Computed values

Pd₂Sn₃U [P6/mmm] was studied in WC (remark: not the ground state), where its magnetization M equals 0.48 μB/atom.
CrCuTe₂ [Cm] was studied in PBEsol (remark: not the ground state), where its magnetization M equals 0.00 μB/atom.
Pd₃Pt₃V₂ [Pmmm] was studied in HSE06, where its magnetization M equals 0.28 μB/atom.
Within vdW-DF-cx, MnIr2Al3 [P4/mmm] (-2.4% biaxial strain in the (110) plane) is found to have a magnetization M of 0.25 μB/atom.
Co₆RhRu₃ [P3m1] (+4.5% uniaxial strain along [1-100], other dimensions held) was studied in PBEsol, where its magnetization M equals 0.81 μB/atom.
Within HSE06, CrLi₂NaO₄ [I4̄2m] (at 7.5 GPa) is found to have a magnetization M of 0.12 μB/atom.
As₂Cr₂O₅Pb₃Sc₂ [I4/mmm] was studied in HSE06, where its magnetization M equals 0.00 μB/atom.
Within PBEsol, Hf2FeZn [P4/mmm] is found to have a magnetization M of 0.10 μB/atom.
Cu2CrSiSe4 [Pmn21] (+3.6% biaxial strain in the (100) plane, other dimensions held) was studied in r2SCAN, where its magnetization M equals 0.50 μB/atom.
Ce₂H₂STe [P3̄m1] was studied in PBEsol+SOC, where its magnetization M equals 0.32 μB/atom.
Within HSE06, iron [Fm3̄m] (spins up-up-down-down) is found to have a magnetization M of 0.00 μB/atom. Experimentally, Fe (Im-3m) has a saturation moment per atom of 2.22 μB (bulk).
CrO₂Sr [P4/mmm] was studied in PBEsol (remark: not the ground state), where its magnetization M equals 0.73 μB/atom.